Computed values

Q: What does r2SCAN+rVV10 give for monoclinic Ho₂O₆S (C2/c, No. 15)?
A: The density is 7.43 g/cc and the energy above the lowest-energy combination of other phases is -77 meV/atom.

Q: What does r2SCAN meta-GGA give for hexagonal Cu₅Si (P-62m, No. 189)?
A: The heat of formation is -0.05 eV per atom.

Q: What does r2SCAN meta-GGA give for tetragonal Ir₂DySi₂ (I4/mmm, No. 139)?
A: The heat of formation is -1.18 eV per atom.

When NbO2 (I41/a) is measured, the static permittivity is 17.5 (low-temperature tetragonal, along c, 298 K, IR reflectance oscillator fit).
Q: What does r2SCANh give for α-NbO2 (I41/a)?
A: The static ε_r is 25.7.

Q: What does HSE06 hybrid DFT give for Ho3NTe3 (Pnma) (remark: 4f levels left out)?
A: The computed min. direct gap is 0.94 eV.

Q: What does r2SCAN+rVV10 give for tetragonal ordered Mg₀.₈Cd₀.₂Te (I-4, No. 82)?
A: The K_0 is 39 GPa.

Task: estimate the r2SCAN meta-GGA result for monoclinic TaCuO₃ (C2/m, No. 12).
Answer: K_0 62 GPa

Q: What does r2SCAN+rVV10 give for α-GaPO₄?
A: The net magnetic moment μ is 0.00 Bohr magnetons per atom.

Q: What does r2SCAN meta-GGA give for the (211) surface of cubic AlTcHf₂ (Fm-3m, No. 225)?
A: The surface energy per unit area is 2.17 J m⁻².

Q: What does AMSET without the carriers' screening of phonons (r2SCAN's bands fitted to HSE06's, with spin-orbit coupling) give for orthorhombic NbBiO₄?
A: The μ_p at 600 K from AMSET is 1 cm²/(V s), the peak thermoelectric power factor (PF) for holes calculated with AMSET at 600 K is 3.9 μW/(cm K²), the p-type Seebeck coefficient S (10¹⁹ cm⁻³, 600 K, AMSET) is 523 uV/K, the peak p-type ZT at 600 K with an assumed lattice thermal conductivity is 0.21, the AMSET hole mobility along the second-best axis at 600 K is 1 cm²/(V s) and the Fröhlich scattering rate for holes in the pristine material at 600 K is 532.7 per ps.

Q: What does PBEsol+DMFT at 600 K with no U on the anions, paramagnetic, at long wavelengths give for orthorhombic Pt₆CoMgO₁₂ (Pmmm, No. 47)?
A: The n(ω→0) from DMFT is 3.616.

Q: What does r2SCAN, of the electrons alone, at long wavelengths give for Sr4Ti3O10 (I4/mmm)?
A: The double refraction is 0.037 and the refr. index is 2.256.

Task: estimate the r2SCAN meta-GGA result for hexagonal MoZrN₂ (P6₃/mmc, No. 194) (temperature: 300).
Answer: proportion of heat-carrying phonon scattering due to four-phonon interactions in an r2SCAN BTE calculation at 300 K 7.0 % and Λ_50 at 300 K (phonon BTE, r2SCAN) 32.6 nm

Task: estimate the r2SCAN meta-GGA result for La5Zn2O2 (Ima2).
Answer: clean-limit λ_L (r2SCAN, SOC-corrected where applicable) 134 nm, clean-limit coherence length (r2SCAN, with any SOC correction) 315 nm, λ × mean-squared phonon energy from r2SCAN (SOC correction included, if any) 86 meV² and electron-phonon-coupling-weighted log-average phonon energy 8.2 meV

Task: estimate the r2SCAN, from the optical spectrum result for CaAu6Bi2 (P3m1).
Answer: free-carrier plasma frequency ω_p 2.26 eV

Task: estimate the r2SCAN meta-GGA result for tetragonal Ag₂Pd₅Nb (I4/mmm, No. 139).
Answer: net magnetic moment μ 0.00 Bohr magnetons per atom